We ran HSE on RbY₂InS₄ (#187) and found that its theoretical energy band gap is 2.37 eV.
When AgGaGeO₄ (#82) is calculated with PET-OMAD-S (machine-learned potential) (remark: without LO-TO splitting), the top zone-centre optical mode is 800 cm^-1.
In the lab, unstrained NiP2 (C2/c) shows an optical gap of 0.73 eV (298 K). We ran r²SCAN on monoclinic nickel diphosphide (+3% equibiaxial strain in (010), other strain components zero) and found that its theoretical lowest direct bandgap is 0.606 eV.
We ran HSE on TiRhPtAu (#47) and found that its N(E) within ~0.2 eV of EF is 0.145 states/eV per atom, its Hill-averaged shear modulus GH is 115.0 GPa, its Hill Young's modulus EH is 296.4 GPa, its Poisson's ratio from the Hill-averaged bulk and shear moduli is 0.289, its isotropic aggregate VP is 5.084 km s⁻¹ and its transverse sound velocity vt of the polycrystalline aggregate is 2.769 km s⁻¹.
We ran r²SCAN on La2O2Se (P-3m1) (remark: without LO-TO splitting) and found that its top zone-centre optical mode is 391 cm^-1.
We ran GGA-PBEsol on Co3Ag2Ru3 (P3m1) (remark: not the ground state; without LO-TO splitting) and found that its top zone-centre optical mode is 292 cm^-1.
When BePb₃STe₃ (#160) is calculated with GGA-PBEsol, the Debye temperature from elastic constants is 107.9 K.
We ran PET-MAD-S 1.6 (machine-learned potential) on Cs₂SICl₃Br₂ (#42) and found that its average volume per atom is 34.3 Å3/atom.
When CdZn3O4 (R3m) (-2.4% biaxial strain in the (11-20) plane) is calculated with r²SCAN (remark: without LO-TO splitting), the top zone-centre optical mode is 598 cm^-1.
We ran DFT-LDA on In₄PAsN₂ (#111) (remark: doubtful: it includes the strain energy of another functional's geometry) and found that its E_form is -0.02 eV/atom.
When HfAuCuZn (#216) is calculated with rMS-RPBEl, the E_form is -0.37 eV/atom.
When Be2Cd2Se3Te (Pm) is calculated with GGA-PBEsol, the E_form is -0.44 eV/atom.
When LaCuGa₆ (#123) is calculated with r²SCAN, the E_form is -0.43 eV/atom.
When HfMoSi (#46) is calculated with PBEsol+DMFT, the theoretical energy band gap is 0.00 eV.
When KGaC₂O₆ (#148) is calculated with HSE06+BSE, the binding energy E_bind of the lowest momentum-direct exciton is 2.486 eV, the lowest bright exciton energy is 5.319 eV and the 589 nm refractive index with excitonic contributions included is 1.742.
When A15 Mo3Sn (Pm-3n) (-2% biaxial strain in the (001) plane) is calculated with GGA-PBEsol, the N(E) within ~0.2 eV of EF is 0.585 states/eV per atom, the strain energy per atom is 20.54 meV per atom and the average in-plane stress (tensile positive) is -10.55 GPa.
When Pb₂AlTaO₆ (#25) is calculated with MS-PBEl, the theoretical energy band gap is 1.65 eV.
When 2H delafossite AuAlO₂ is calculated with GGA-PBEsol, the E_form is -1.98 eV/atom.
We ran r²SCAN on Pb₃Zn₂Se₅ (#12) and found that its hole conductivity effective mass (directional harmonic mean) is 0.255 m_e.
We ran r2SCAN+D3(BJ) on F (Fmmm) (at 2 GPa) (remark: without LO-TO splitting) and found that its top zone-centre optical mode is 1031 cm^-1.
When PtZnGe₄N₄ (#132) is calculated with HSE, the mass per unit volume is 3.176 g/cm3, the avg. NN distance rNN is 1.728 Å, the cell parameter a is 6.476 Å, the cell parameter along the c axis is 15.13 Å and the first-shell ⟨d⟩ at the Ge site is 1.619 Å.
When L21 CrCo₂Al is calculated with HSE (remark: without LO-TO splitting), the top zone-centre optical mode is 353 cm^-1.
We ran r2SCAN+SOC on Hf₃NbC₂N₂ (#123) and found that its E_form is -1.42 eV/atom.
When Ba₂ZrPbO₆ (#225) ([111] axis strained uniaxially by +1%) is calculated with r²SCAN, the average volume per atom is 15.3 Å3/atom.
When Pd3In (Immm) is calculated with r²SCAN, the average volume per atom is 16.0 Å3/atom.
When SrSc2HfO6 (P-3m1) is calculated with GGA-PBEsol, the εs is 18.8.
We ran r²SCAN on TaZrSi4 (Cm) and found that its theoretical energy band gap is 0.00 eV.
We ran PET-OMAD-S+D3(BJ) (machine-learned potential) on MgCdSe2 (P-4m2) and found that its average volume per atom is 26.3 Å3/atom.
We ran GGA-PBEsol on Sr2SiO4 (I4/mmm) and found that its CBM effective mass is 0.53 m_e.
When Au₂Ga₂Se₃S (#8) is calculated with r²SCAN, the average bond length from Se to its 3 closest atoms is 2.465 Å and the average bond length from S to its 3 closest atoms is 2.351 Å.
When YZrCu₂Ge₂ (#187) is calculated with GGA-PBEsol, the E_form is -0.68 eV/atom.
When Zr2Rh3Si (R-3m) is calculated with LDA (VWN), the N(E) within ~0.2 eV of EF is 0.673 states/eV per atom.